Calculated properties

r2SCAN+D3(BJ) predicts that monoclinic C10H4Br2N4S4 (P21/c, #14) (at 1 GPa) has a direction-averaged hole mass m_h (harmonic mean) of 1.105 m_e.
BEEF-vdW gives Li4Nb4SO7 (Cm) (+0.75% biaxial strain in the (001) plane) a direction-averaged hole mass m_h (harmonic mean) of 0.753 m_e.
DFT-PBEsol gives cubic Bi2Ge2O7 (Fd-3m, #227) (+2.4% uniaxial strain along [001]) (remark: doubtful) a direction-averaged hole mass m_h (harmonic mean) of 2.518 m_e.
DFT-PBEsol predicts that trigonal AlGaN2 (P3m1, #156) has a direction-averaged hole mass m_h (harmonic mean) of 0.607 m_e.